Calculated properties

cubic aluminum phosphide (F4̄3m), pure shear stress on the (111) plane in the [11̄0] direction / GGA-PBEsol (remark: the same calculation in r2SCAN missed its lab check) / theoretical strength in shear τ_th (first local maximum of the Cauchy stress) 6.55 GPa
RhSi (P213), B20 structure, in shear on (001) along [110], other stresses relaxed / GGA-PBEsol (remark: the same calculation in r2SCAN missed its lab check) / theoretical strength in shear τ_th (first local maximum of the Cauchy stress) 16.1 GPa
tetragonal tantalum trialuminide (I4/mmm), D022 structure, shear on the (110) plane in the [11̄1] direction, remaining stresses relaxed to zero / RPBE (remark: the same calculation in r2SCAN missed its lab check; in r2SCAN an instability sets in before the peak) / theoretical strength in shear τ_th (first local maximum of the Cauchy stress) 12.6 GPa
hexagonal cobalt (P6₃/mmc), pure shear stress on the (101̄0) plane in the [1̄21̄0] direction / r2SCAN meta-GGA (remark: the same calculation in PBEsol missed its lab check; the functionals may not fail in the same way; this functional wrongly puts hcp cobalt above fcc, which may make its peak early) / theoretical strength in shear τ_th (first local maximum of the Cauchy stress) 2.24 GPa
germanium (Fd3̄m), ordered substitutional alloy with Ga occupying 1/16 of the Ge sites, F4̄3m Ge₁₅Ga cell, zero net charge, (111)[112̄] shear deformation with all other strains free to relax / RPBE (remark: not checked against measurements; earlier instabilities weren't tested) / theoretical strength in shear τ_th (first local maximum of the Cauchy stress) 4.91 GPa / engineering shear strain at peak shear stress 26.2 % / Δτ_ideal/τ_ideal(pure host) -0.6 %